First-principles data

[Pt(NH$_2$OH)(OH)(H$_2$O)$_2$]+ in water, square planar, singlet, ligand bound by 1 amine N, protonated at O on N; ligand, in any protonation state: hydroxylamine / B3LYP-D4/C-PCM with no outer waters / r(Pt–N_amine) 2.027 Å / Pt–OH bond length 1.990 Å / shortest Pt–O(water) distance 2.088 Å / longest Pt–OH2 bond length 2.101 Å